SG4 run on tetragonal CuIn4 (P4/nbm) (remark: doubtful: it includes the strain energy of another functional's geometry) finished: ΔH_f = 0.02 eV/atom
r2SCAN meta-GGA run on orthorhombic CaPtAl (Pnma) finished: ΔH_f = -1.04 eV/atom
PET-MAD-S 1.6 (machine-learned potential) run on monoclinic Ta16AlGa (C2/m) finished: ΔH_f = -0.06 eV/atom
MS2 run on orthorhombic In3GaP2Sb2 (Amm2) finished: ΔH_f = -0.10 eV/atom
optB88-vdW run on orthorhombic La2Pd2SiGe3 (Amm2) (remark: doubtful: it includes the strain energy of another functional's geometry) finished: ΔH_f = -0.82 eV/atom
GAM run on orthorhombic ZrW2MoS8 (Pmm2) (remark: doubtful: it includes the strain energy of another functional's geometry) finished: ΔH_f = -0.45 eV/atom
SOGGA run on orthorhombic Bi2Fe4O9 (Pbam) (remark: not the ground state; doubtful: it includes the strain energy of another functional's geometry) finished: ΔH_f = -1.12 eV/atom
r2SCAN meta-GGA run on hexagonal Nb3V3GeSi2 (P-62m) finished: ΔH_f = -0.60 eV/atom
HSE06 hybrid DFT run on trigonal VWTaC3 (P3m1) (remark: doubtful: it includes the strain energy of another functional's geometry) finished: ΔH_f = -0.32 eV/atom
SevenNet-0 (machine-learned potential) run on AgGe2AsP2 (Cc) finished: ΔH_f = -0.01 eV/atom
r2SCAN+SOC run on cubic HfIrCuAl (F-43m) finished: ΔH_f = -0.71 eV/atom
r2SCAN+rVV10 run on orthorhombic MgZrNi2 (Amm2) finished: ΔH_f = -0.22 eV/atom
PET-OMat-S (machine-learned potential) run on monoclinic Sc4Rh8Zn2InGe (C2/m) finished: ΔH_f = -0.82 eV/atom
PET-OMat-S (machine-learned potential) run on TaVCo10Cu4 (Cmmm) finished: ΔH_f = 0.02 eV/atom
r2SCAN+rVV10 run on trigonal SnGeTe3 (P-31m) finished: ΔH_f = -0.16 eV/atom
r2SCAN meta-GGA run on rhombohedral IrPdPtAgO6 (R3) finished: ΔH_f = -0.42 eV/atom